Calculated properties

With r2SCAN with HSE06 band edges, we obtain for manganese incorporated on the magnesium sublattice in tilasite (CaMg(AsO<sub>4</sub>)F) (optimal growth conditions for forming the defect) a formation energy (charge +2, Fermi level at VBM) of -4.56 eV, a formation energy (charge +1, Fermi level at VBM) of -2.76 eV and a formation energy (charge 0, Fermi level at VBM) of 0.31 eV.
With r2SCAN with HSE06 band edges, we obtain for germanium incorporated on the boron sublattice in B1 Cu1 O2 in I-42d, no. 122 (optimal growth conditions for forming the defect) (remark: further charges may be stable) a formation energy (charge -1, Fermi level at VBM) of 4.37 eV.
With r2SCAN+rVV10 with HSE06 band edges, we obtain for lithium incorporated on the cadmium sublattice in Cd1 Cu2 Ge1 Se3 Te1 in Cm, no. 8 (optimal growth conditions for forming the defect) a formation energy (charge 0, Fermi level at VBM) of 0.57 eV and a formation energy (charge -1, Fermi level at VBM) of 0.61 eV.
With r2SCAN with HSE06 band edges, we obtain for N on O's site in Rb2Cd(SeO3)2 in R-3m (in the growth that favours it most) a formation energy (charge +1, Fermi level at VBM) of 3.11 eV, a formation energy (charge 0, Fermi level at VBM) of 4.09 eV and a formation energy (charge -1, Fermi level at VBM) of 6.44 eV.